Computed values

DFT-PBEsol predicts that SrCuZnAs2 (C2, #5) has a formation enthalpy of -0.54 eV atom⁻¹.
r²SCAN+rVV10 predicts that W2VSe4Te2 (P3m1) has a formation enthalpy of -0.49 eV atom⁻¹.
PET-OMat-S (machine-learned potential) gives Ga5NP4 (Imm2) a formation enthalpy of -0.34 eV atom⁻¹.
rev-vdW-DF2 predicts that CaPbTl2Se2I2 (R3m, #160) has a formation enthalpy of -1.04 eV atom⁻¹.
MACE-MPA-0 (machine-learned potential) gives Hg2SnGeP4 (I-4) a formation enthalpy of 0.04 eV atom⁻¹.
DFT (LDA) predicts that Tl2IrBr5 (P4/mmm, #123) has a formation enthalpy of -0.79 eV atom⁻¹.
MACE-MPA-0+D3(BJ) (machine-learned potential) gives ScBr2I (C2/m) a formation enthalpy of -1.89 eV atom⁻¹.
r²SCAN+SOC gives Lu4AuCu2Ga (R-3m, #166) a formation enthalpy of -0.55 eV atom⁻¹.
DFT-PBEsol predicts that rock salt SnS has a formation enthalpy of -0.46 eV atom⁻¹. Experimentally, SnS (Pnma) has a formation enthalpy of -100 kJ/mol, or -0.518 eV/atom (298 K).
AM05 gives Rb2SiH5F (I4mm, #107) a formation enthalpy of -0.76 eV atom⁻¹.
mBEEF predicts that NbW2Mo3Co7 (R3m) (remark: doubtful: it includes the strain energy of another functional's geometry) has a formation enthalpy of 0.04 eV atom⁻¹.
vdW-DF-cx predicts that Zr6RuTeSe (P-6) (remark: doubtful: it includes the strain energy of another functional's geometry) has a formation enthalpy of -0.69 eV atom⁻¹.
MACE-MPA-0 (machine-learned potential) gives Zr2Ta2C3 (C2/m, #12) a formation enthalpy of -0.76 eV atom⁻¹.
PET-OMat-S (machine-learned potential) gives Ag2SbInTe4 (C2, #5) a formation enthalpy of -0.14 eV atom⁻¹.
r²SCAN+SOC predicts that W3Nb3Pt2 (Pmm2) has a formation enthalpy of -0.20 eV atom⁻¹.
PET-OMAD-S (machine-learned potential) gives BaSrZn2Si2 (P-6m2) a formation enthalpy of -0.41 eV atom⁻¹.
DFT-r2SCAN gives CeNiPb (P63/mmc, #194) a formation enthalpy of -0.37 eV atom⁻¹.
DFT-r2SCAN predicts that ZrSiC2 (Pmm2, #25) has a formation enthalpy of 0.37 eV atom⁻¹.
DFT-PBEsol gives Al4SiO8 (C2/m, #12) a formation enthalpy of -3.04 eV atom⁻¹.
DFT-HSE06 gives Hf3Fe4Al (R-3m, #166) a formation enthalpy of 0.10 eV atom⁻¹.
DFT-PBEsol gives HfGeO4 (P21/c, #14) a formation enthalpy of -2.64 eV atom⁻¹.
GAM predicts that BaCuSO6 (P312, #149) has a formation enthalpy of -0.94 eV atom⁻¹.
PET-OMAD-S (machine-learned potential) predicts that Ba2Ag2ZrSe4S (Cm, #8) has a formation enthalpy of -1.28 eV atom⁻¹.
DFT-PBEsol predicts that CrFe3 (R-3m, #166) has a formation enthalpy of 0.06 eV atom⁻¹.
DFT-PBEsol predicts that Hg4ZnSe2Te3 (R3m, #160) has a formation enthalpy of -0.20 eV atom⁻¹.
DFT-r2SCAN predicts that Nb3VRh4 (I4/mmm, #139) has a formation enthalpy of -0.42 eV atom⁻¹.
DFT-PBEsol predicts that TiMoAs2 (Pmc21, #26) has a formation enthalpy of -0.64 eV atom⁻¹.
r²SCAN-L predicts that Al4SSe5 (C2/m, #12) (remark: doubtful: it includes the strain energy of another functional's geometry) has a formation enthalpy of -0.83 eV atom⁻¹.
MACE-MPA-0 (machine-learned potential) predicts that LaRuN2 (P3121, #152) has a formation enthalpy of -0.62 eV atom⁻¹.
r²SCAN+rVV10 predicts that C12H8AgN5O3 (C2, #5) (remark: doubtful: it includes the strain energy of another functional's geometry) has a formation enthalpy of -0.01 eV atom⁻¹.
SOGGA gives Mg4Cu2S5O (C2/m, #12) (remark: doubtful: it includes the strain energy of another functional's geometry) a formation enthalpy of -0.93 eV atom⁻¹.
SevenNet-l3i5 (machine-learned potential) gives PuZn2 (P6/mmm, #191) (remark: doubtful: it relaxed to a cell whose proportions differ from the given one's by over 8%) a formation enthalpy of -0.26 eV atom⁻¹.